First-principles data

- tetragonal Al1 Mn1 Zr2 (space group P4/mmm): r2SCAN volume 19.1 Å3/atom
- tetragonal Ge1 Pt2 Si1 Sr1 (space group P4/nmm): r2SCAN bulk elastic modulus 122 GPa
- monoclinic Mg4 Ni1 O5 (space group C2/m): r2SCAN+U Ni magnetic moment 1.69 μB
- triclinic Co2 Mn3 O24 P6 Ti1 (space group P1): r2SCAN+U bulk-to-shear modulus ratio 2.73, vl 7.70 km s⁻¹, shear-wave speed cs 3.82 km s⁻¹, average speed of sound 4.29 km s⁻¹, θ_Debye 559 K, minimum phonon thermal conductivity 1.6 W/(m·K)
- tetragonal Cs1 F4 I1 Pb2 (space group P4/mmm): r2SCAN shifted to the HSE06 gap n∞ 1.96, ion-clamped dielectric constant 3.83, refractive index n (λ = 589 nm) 2.03, optical anisotropy Δn in the long-wavelength limit 0.078, birefringence value (Δn) at λ = 589 nm 0.099, Abbe's number 17
- rhombohedral Al1 Co5 O8 (space group R-3m): r2SCAN+U bulk-to-shear modulus ratio 2.34, vl 7.72 km s⁻¹, shear-wave speed cs 4.03 km s⁻¹, average speed of sound 4.51 km s⁻¹, θ_Debye 635 K, minimum phonon thermal conductivity 2.0 W/(m·K)
- orthorhombic Ca1 N2 O1 W1 (space group Pmc21): r2SCAN me* 1.70 m0
- orthorhombic Ba1 Mg1 S3 Sr1 (space group Pnma): r2SCAN+rVV10 avg. Bader vol. (Ba) 25.9 Å3, avg. Bader vol. (Sr) 19.5 Å3, avg. Bader vol. (Mg) 6.2 Å3, avg. Bader vol. (S) 34.2 Å3
- C3H10Mn2N2Se2 (space group Cmc21): r2SCAN+rVV10 shifted to the HSE06 gap n (E ∥ a, λ = 589 nm) 1.92, refractive index at 589 nm for light polarized along b 1.98, refractive index at 589 nm for light polarized along c 2.00
- monoclinic Hf3 Mg1 N6 Zr2 (space group C2/m): r2SCAN ε2 at 3 eV excluding the intraband (Drude) term 2.2, ε2 at 5 eV excluding the intraband (Drude) term 3.9
- tetragonal Au1 Cu4 Pd5 (space group P4/mmm): r2SCAN small-sphere absorption in water over the 400–700 nm range 19 μm²/μm³, small-sphere absorption in water over the 700–1350 nm range 5.1 μm²/μm³
- mitrofanovite Pt3Te4: r2SCAN+rVV10 reflectance trough wavelength 700 nm, reflectance at the local minimum of the reflection spectrum 63 %
- La2PtZn7 (space group P-4m2): r2SCAN Fermi-level DOS including spin-orbit effects 0.62 per eV per atom, SOC-corrected cohesive energy 2.78 eV/atom
- hexagonal Au2 Ce3 Sb3 (space group P63/mmc): HSE06 calculated band gap 0.00 eV
- trigonal I6 In1 Mg1 Sc1 (space group P312): r2SCAN+rVV10 energy above the convex hull 47 meV per atom, cohesive energy 3.05 eV/atom, ρ_calc 4.45 g cm⁻³, DFT+SOC formation energy -1.097 eV/atom
- monoclinic Cl8 H2 Pt1 Tl1 (space group C2/m): r2SCAN+rVV10 shifted to the HSE06 gap calculated energy difference ΔE (absorption onset minus band gap) 0.16 eV, energy at which direct absorption first reaches 10 per micrometre 0.99 eV, direct absorption coefficient at 589 nm 3.0 per μm, limiting efficiency of a 0.5-micrometre-thick solar cell based on the direct absorption spectrum 14.2 %